Calculated properties

Formula & Case & Functional & Remark & in-plane IR intensity per cell (x + y) [km/mol] \\
\hline
hydroxylated w-ZnO(0001) with a bridging OH density of 5.6 nm⁻² & band of the bend of OH bonded to three Zn (the higher in wavenumber of 2 such; one mode per cell) at the reacting site after the step O-H* + MoO2Cl2 → O-MoO2Cl* + HCl, 1.1 nm² surface cell & DFT-PBEsol & not checked against measurements; the slab has an unscreened polarization field; the product may have lower forms; rough, from few k-points & 43 \\